DFT results

## Al-terminated θ-CuAl2(001) with one Cu atom 1.0 Å below the surface replaced by H, H sits at the side of the vacancy, whose formation is included
r²SCAN+rVV10 on rescaled rev-vdW-DF2 geometries results
remark: the same calculation in rev-vdW-DF2 missed its lab check on pure metals
substitution energy (H taken from gaseous ½ H2, Cu returned to solid Cu): 1.13 eV
segregation energy relative to the equivalent site 3.5 Å below the surface (negative if this site is favored): -0.42 eV

## single H-for-Al substitution in the surface plane of NiAl(110) with mixed Al/Ni termination, H sits at the side of the vacancy, whose formation is included
rev-vdW-DF2 results
remark: this method missed its lab check on pure metals
substitution energy (H taken from gaseous ½ H2, Al returned to solid Al): 1.89 eV
segregation energy relative to the equivalent site 4.2 Å below the surface (negative if this site is favored): -0.68 eV

## one Ta atom replacing one Si atom 3.1 Å under the Si-terminated (111) face of TiSi2 in the C54 structure, lattice parameters a < b < c
BEEF-vdW on rescaled rev-vdW-DF2 geometries results
remark: the same calculation in rev-vdW-DF2 missed its lab check on pure metals; the clean surface is partly reconstructed
substitution energy E_sub (Ta on the Si site, elemental solid reference states): 0.99 eV
segregation energy relative to the equivalent site 4.4 Å below the surface (negative if this site is favored): -0.56 eV

## F replacing one Si atom at a depth of 3.5 Å in Ni-terminated δ-Ni2Si(100), shortest axis b, longest axis c
BEEF-vdW on rescaled rev-vdW-DF2 geometries results
remark: the same calculation in rev-vdW-DF2 missed its lab check on pure metals; the clean slab may be magnetic
reaction energy for substituting F for Si, consuming HF(g) and yielding ½ H2(g) and Si(s): 3.84 eV

## C substituting for one Rh atom 2.2 Å beneath the stepped Rh(211) surface, structural relaxation displaces carbon from the site
rev-vdW-DF2 results
remark: this method missed its lab check on pure metals; metastable, as a structure with a displaced host atom lies lower
formation energy of substitutional C at the Rh site with respect to CH4(g) − 2 H2(g) and Rh(s): 2.25 eV
segregation energy relative to the equivalent site 4.5 Å below the surface (negative if this site is favored): -1.26 eV

## Mg in place of one Mo atom 3.1 Å below the Si-terminated tetragonal MoSi2(112) surface
rev-vdW-DF2 results
remark: this method missed its lab check on pure metals; a host atom moved far off its site
substitution energy E_sub (Mg on the Mo site, elemental solid reference states): 2.53 eV
segregation energy relative to the equivalent site 5.0 Å below the surface (negative if this site is favored): -0.31 eV

## Cu_Si defect in the topmost plane of the Si-terminated (111) surface of CoSi2
r²SCAN+rVV10 on rescaled rev-vdW-DF2 geometries results
remark: the same calculation in rev-vdW-DF2 missed its lab check on pure metals; the thin clean slab is slightly more stable with its upper planes slid
substitution energy E_sub (Cu on the Si site, elemental solid reference states): 1.61 eV
segregation energy relative to the equivalent site 6.1 Å below the surface (negative if this site is favored): 0.13 eV

## W-for-Ta substitution in amorphous TaC, mean value over the sites sampled
PBEsol on r²SCAN geometries results
remark: not checked against measurements; a learned potential made the glass
substitution energy relative to bulk W and bulk Ta: 1.06 eV